First-principles data

At the r2SCAN+rVV10 level, the O3 + bare diamond(100)-(2×1) symmetric-dimer system (coverage 0.99 per nm², intact) (remark: a lower magnetic state wasn't used) shows a shortest O-C bond length between adsorbate and surface of 1.40 Å and a maximum adsorption-induced O–O bond length change of 0.202 Å.